First-principles data

When an ordered substitutional alloy with Ge occupying 1/16 of the Cu sites in Cu (space group Fm-3m, no. 225) (Cu15Ge cell with Im-3m symmetry, no net charge) is calculated with PBEsol, the lattice constant a_avg expressed for the parent unit cell is 3.585 angstrom.